DFT results

Crystal & Symmetry & Theory & Remark & Result \\
\hline
GeSi & Pmma & r2SCAN + SOC & - & spin-orbit split-off energy 0.18 eV; valence-band spin splitting Δv 0.00 meV; spin-splitting parameter α of the valence band 0.00 eV Å; conduction-band spin splitting 0.00 meV; linear spin-splitting coefficient of the conduction band 0.00 eV Å \\
Hf2Pd2GaSb & I-42d & r²SCAN & - & in-plane (ab) hole effective mass 0.69 m0; hole effective mass along [001] 0.71 m0 \\
Hf5ZrAl3 & P63/mcm & r²SCAN & - & average Bader volume per Hf atom 19.2 Å^3; average Bader volume per Zr atom 17.9 Å^3; average Bader volume per Al atom 21.6 Å^3 \\
Y3Cr8Al28 & C2/m & r²SCAN & - & enthalpy of formation -0.24 eV per atom \\
LaPd2Bi2 & P4/nmm & r2SCAN+rVV10 & - & real part of the relative permittivity at 633 nm 1.7; imaginary permittivity ε″ at 633 nm 17 \\
Ta4Pt5Zn & P4/mmm & r²SCAN & - & volume per atom 15.7 Å^3/atom \\
Fe3Ir2 & C2/m & r2SCAN + SOC & - & magnetocrystalline anisotropy constant 15.1 MJ/m³; MCA energy 2.0 meV per magnetic atom \\
Sc4NiZn3 & P4/mmm & r²SCAN & - & first-neighbor distance r(Sc–Ni) 2.76 Å; first-neighbor distance r(Sc–Zn) 2.86 Å \\
ZnPtAsO6 & P-31c & r²SCAN & metallic, and in good metals electrons carry most of the heat & B/G 2.45; longitudinal speed of sound 5.74 km/s; transverse acoustic velocity 2.95 km/s; mean sound velocity vm 3.30 km/s; θD 449 K; κ_min 1.4 W/m-K \\
NaNpO2(OH)2 & P212121 & r²SCAN & - & net magnetic moment μ 0.25 μB per atom \\
DyPtGa & Pnma & r²SCAN & - & 5d-projected local density of states at the Fermi level per eV per dysprosium atom 0.54; 5d-projected local density of states at the Fermi level per eV per platinum atom 0.20; 4s-projected local density of states at the Fermi level per eV per gallium atom 0.043; 4p-projected local density of states at the Fermi level per eV per gallium atom 0.54 \\
PdAgZn2 & P4/mmm & r²SCAN & - & real part of the relative permittivity at 633 nm -14; imaginary permittivity ε″ at 633 nm 2.7 \\
Mg4Ni2Ga3 & C2/m & r²SCAN & - & bare plasma frequency ωpl 4.80 eV; Fermi-surface rms average of vF 7.09 ×10⁵ m/s; ρ0λ product 15.9 ×10⁻¹⁶ Ω m²; minimum plasma energy ħω_p 3.94 eV; ωp,max 5.52 eV; product of resistivity and electron mean free path along the most favourable axis 13.0 ×10⁻¹⁶ Ω m² \\
Na4SnSe4 & P-421c & r2SCAN+rVV10 & - & first-neighbor distance r(Sn–Se) 2.54 Å; first-neighbor distance r(Na–Se) 2.90 Å \\
Hf6PtAs2 & P-62m & r²SCAN & - & EFG Vzz (As) -1.55 ×10²¹ V/m²; EFG asymmetry parameter η at the As site 0.00; absolute value of eQV_zz/h at the arsenic nucleus 11.7 MHz; highest nuclear quadrupole resonance frequency of arsenic 5.83 MHz \\
NH4(C2HO4)(C2H2O4)·2H2O & P-1 & r2SCAN+rVV10 & - & 2p orbital population per N atom (occupied states) 4.2; occupied N 2p band centre relative to the VBM -6.50 eV \\